Computed values

| compound | space group | theory | result |
|---|---|---|---|
| La1 S1 Se1 | P2$_{1}$/c, monoclinic | r2SCAN + spin-orbit coupling | spin-orbit-induced spin splitting in the valence band 0.00 meV; valence-band linear Rashba/Dresselhaus spin-splitting coefficient 0.00 eV Å; CB spin splitting 0.00 meV; conduction-band spin-splitting coefficient α 0.00 eV Å |
| Mo4 Ti1 V1 | C2/m, monoclinic | r2SCAN | elastic stiffness C44 75.7 GPa; elastic stiffness C55 91.0 GPa; elastic stiffness C66 73.4 GPa; elastic stiffness C15 20.5 GPa; elastic stiffness C25 1.1 GPa; elastic stiffness C35 -30.2 GPa |
| Ca2 Pd3 Sb4 Ti1 | P$\bar{4}$m2, tetragonal | r2SCAN | formation enthalpy -0.8 eV per atom |
| Ge6 Mn6 Yb1 | Amm2, orthorhombic | r2SCAN | volume dependence of the magnetic moment, ∂ln m/∂ln V 1.29; K 61.9 GPa |
| YMg2S3 | P-3m1 | r2SCAN | mean atoms-in-molecules (AIM) charge on Y 1.69 e; mean atoms-in-molecules (AIM) charge on Mg 1.71 e; mean atoms-in-molecules (AIM) charge on S -1.70 e |
| Ag1 Cl4 Cu2 Rb1 | I222, orthorhombic | r2SCAN+rVV10 | effective electron mass in the a direction 0.45 mₑ; effective mass of electrons along the crystallographic b axis 0.64 mₑ; m$_{e}$* along c 0.69 mₑ |
| Ag1 Pt1 Sc1 Y1 | P4mm, tetragonal | r2SCAN | Y-4d N(E$_{F}$) per eV per Y atom 0.89; Sc-3d N(E$_{F}$) per eV per Sc atom 0.86; Pt-5d N(E$_{F}$) per eV per Pt atom 0.25; Ag-4d N(E$_{F}$) per eV per Ag atom 0.076 |
| I4 K1 Li1 Mn1 | I$\bar{4}$, tetragonal | r2SCAN+U+rVV10 | average QTAIM atomic volume of K 22.9 Å^3; average QTAIM atomic volume of Li 4.0 Å^3; average QTAIM atomic volume of Mn 17.8 Å^3; average QTAIM atomic volume of I 54.9 Å^3 |